SiF4 adsorbed on fluorinated monoclinic HfO2(-111), with 18.3 F per nm², coverage 0.76 per nm², intact by r2SCAN+rVV10 (remark: the surface is metastable, as it has a lower form) => min. d(F–Hf), adsorbate F to surface Hf 2.64 Å, largest Si-F bond length change upon adsorption 0.028 Å